{"compound": "SrMg2P2O8", "space_group": "P-3", "method": "SevenNet-0 (machine-learned potential)", "K0 [GPa]": 73}
{"compound": "eta-carbide-type Ti4Cu2O", "system": "B-for-O substitution (B_O), 1/4 substitution", "method": "DFT (r2SCAN)", "ΔE_sub [eV]": 5.1}
{"compound": "Ga5N2P2Sb", "space_group": "R3m", "method": "DFT (PBEsol)", "C44 [GPa]": 26.51, "Poisson's ratio (Voigt–Reuss–Hill average)": 0.316, "polycrystalline longitudinal elastic wave velocity vl [km/s]": 5.024, "transverse wave speed cT in a polycrystalline solid [km/s]": 2.608, "θD from elastic constants [K]": 332.4}
{"compound": "Hf2ZrTaS8", "space_group": "C2/m", "method": "r²SCAN+D3(BJ)", "V/N [Å³/atom]": 22}
{"compound": "Mn6Co5Ni(001)", "space_group": "Immm", "system": "12.0 Å thick film", "method": "hybrid DFT (HSE06)", "theoretical electronic band gap [eV]": 0.0}
{"compound": "Nb2CrRu(110)", "space_group": "P4/mmm", "system": "6.6 Å thick film", "method": "DFT (r2SCAN)", "theoretical electronic band gap [eV]": 0.0}
{"compound": "Y3Ag3Ga8", "space_group": "C2/m", "system": "Lu-for-Y substitution (Lu_Y) (17-fold site), 1/6 substitution", "method": "DFT (PBEsol)", "DOS within ~0.4 eV of EF [states/eV per atom]": 0.289}
{"compound": "ScTiNi", "space_group": "P-62m", "method": "DFT (PBEsol)", "remark": "without LO-TO splitting", "highest-frequency Γ mode without LO–TO splitting [cm-1]": 290}
{"compound": "Rb3InI4", "space_group": "Cmmm", "system": "Tl-for-Rb substitution (Tl_Rb) (site 1 of 2), 1/12 substitution", "method": "DFT (PBEsol)", "theoretical widest band gap in the vicinity of the Fermi level [eV]": 2.685, "theoretical energy gap between occupied and unoccupied states [eV]": 2.685}
{"compound": "ZrSn3Se8", "space_group": "P2/m", "system": "As-for-Se substitution (As_Se) (site 1 of 3), 1/16 substitution", "method": "rVV10", "DOS within ~0.4 eV of EF [states/eV per atom]": 0.369}
{"compound": "LiLuSTe", "space_group": "P3m1", "system": "I-for-Te substitution (I_Te), 1/9 substitution", "method": "r²SCAN+D3(BJ)", "remark": "doubtful: the moment doesn't fit the electron count, so bands are partly filled on this k-mesh", "cell spin magnetic moment [μ_B]": 0.750, "largest atomic spin magnetic moment [μ_B]": 0.034}
{"compound": "Sn2Ge5", "space_group": "P-1", "system": "P-for-Ge substitution (P_Ge) (site 2 of 5), 1/20 substitution", "method": "DFT (PBEsol)", "remark": "doubtful", "ΔE_sub [eV]": 0.4}
{"compound": "brownmillerite Sr2In2O5", "space_group": "Ima2", "system": "K substituting for Sr, 25% K", "method": "B1WC", "remark": "doubtful", "cell spin magnetic moment [μ_B]": 0.500, "largest atomic spin magnetic moment [μ_B]": 0.141}
{"compound": "TaWMo5", "space_group": "I4mm", "system": "neutral Mo vacancy (V_Mo) (site 4 of 5), 35 atoms per supercell, pure elements as reference", "method": "hybrid DFT (HSE06)", "remark": "doubtful: it includes the strain energy of another functional's geometry", "formation energy E_f [eV]": 4.7}
{"compound": "Ca6AuAg", "space_group": "I4/mmm", "method": "PET-OMAD-S (machine-learned potential)", "modulus of rigidity (Hill average) [GPa]": 13.98, "aggregate Young's modulus Y (VRH) [GPa]": 35.54, "C11 [GPa]": 40.89, "C12 [GPa]": 23.00, "C13 [GPa]": 17.21, "C33 [GPa]": 37.24}
{"compound": "Ba3MnN3(0001)", "space_group": "P63/m", "system": "5.4 Å thick film", "method": "DFT (r2SCAN)", "DOS within ~0.2 eV of EF [states/eV per atom]": 0.502, "spin polarization around the Fermi energy [%]": 97.32, "largest atomic spin magnetic moment [μ_B]": 0.458}